Calculated properties

formula; case; method; remark; surface segregation energy from an interstitial site in bulk Mo, solute at its most stable site on either fracture surface (negative if bound) [eV]
N at the Σ7 (321)[-111] symmetric tilt grain boundary in bcc Mo; one solute per 0.93 nm² of boundary area; DFT (r2SCAN); not checked against measurements; -2.34